Ta$_2$Se(001) deposited on YPd$_3$(100); r2SCAN+rVV10; work of separation: 1.45 J/m²; shortest distance across: 2.43 Å; contact potential: -1.02 eV